Calculations on an isolated sheet of ZrSSe with GGA-PBEsol (remark: doubtful) yield an EA of 5.19 eV.
With r²SCAN, we obtain for L11 NiCu (R-3m) (remark: doubtful: it includes the strain energy of another functional's geometry) a ΔH_f of 0.04 eV/atom.
Calculations on yttrium scandium gallium nitride (YSc3Ga2N6) (Pmm2) with PET-MAD-S 1.6+D3(BJ) (machine-learned potential) yield a ΔH_f of -1.50 eV/atom.
Calculations on an isolated sheet of tantalum tungsten sulfide (TaWS4) (in-plane ε_xx = ε_yy = +3.6%) with PET-OMat-S (machine-learned potential) yield an E(ε) − E(0) of 38.08 meV per atom and a mean normal membrane stress (tension positive) of 5.156 N/m.
Calculations on Ba2ZrTiO6 (Amm2) (+2% biaxial strain in the (100) plane) with PET-MAD-S 1.6+D3(BJ) (machine-learned potential) yield a frequency of the lowest Γ-point optical mode (negative values denote imaginary frequencies) of 87.12 cm⁻¹.
With GGA-PBEsol, we obtain for Fe2PtPdNi4 (Pmmm) (+2% biaxial strain in the (001) plane, other dimensions held) a near-Fermi-level density of states (DOS, window half-width ≈ 0.2 eV) of 0.821 states/eV per atom, a degree of spin polarisation around E_F of -62.30 %, a largest local magnetic moment (spin contribution) of 3.031 μB, an E(ε) − E(0) of 13.25 meV per atom and an average in-plane stress (tensile positive) of 8.700 GPa.
Calculations on zinc-blende SnC with PET-MAD-S 1.6 (machine-learned potential) yield a cell volume per atom of 16.1 A^3/atom.
Calculations on ordered In0.5Ga1.5O3 (R3) (-0.8% (0001) biaxial strain) with PET-OMAD-S (machine-learned potential) yield a cell volume per atom of 10.3 A^3/atom.
Calculations on strontium titanium manganese oxide (Sr2TiMnO6) (Fm-3m) with DFT-LDA (remark: doubtful) yield a hole effective mass m_h* harmonically averaged over directions of 2.672 m_e.
Calculations on GeSi2O6 (C222) (+1% axial strain in the [100] direction) with r²SCAN yield a cell volume per atom of 14.5 A^3/atom.
With DFT-LDA, we obtain for FeCoC2O6 (R-3) ((0001) plane strained biaxially by -2.4%, remaining dimensions unchanged) a largest local magnetic moment (spin contribution) of 3.413 μB and an average in-plane stress (tensile positive) of -8.093 GPa.
With GGA-PBE, we obtain for Pb3Se2Te (C2/c) (-0.8% (100) biaxial strain) an E(ε) − E(0) of 0.825 meV per atom and an average in-plane stress (tensile positive) of -0.511 GPa.
With GGA-PBE, we obtain for ordered Mg0.5Zn0.5O (R3m) (-3% (0001) biaxial strain) a static relative permittivity of 7.4.
Calculations on RbCuMnN2 (P-4m2) (at 6 GPa) with GGA-PBEsol yield a near-Fermi-level density of states (DOS, window half-width ≈ 0.2 eV) of 0.511 states/eV per atom, a degree of spin polarisation around E_F of 42.55 % and a largest local magnetic moment (spin contribution) of 2.580 μB.
Calculations on Sb2Te3 (C2/c) (P = 2 GPa) with RPBE+D3 (remark: doubtful: it includes the strain energy of another functional's geometry) yield an enthalpy with the R-3m phase taken as zero of 107.5 meV per atom.
Calculations on CuPt-ordered GaAs0.5Sb0.5 (R3m) with r2SCAN+D3(BJ) (remark: doubtful) yield a near-Fermi-level density of states (DOS, window half-width ≈ 0.2 eV) of 0.014 states/eV per atom.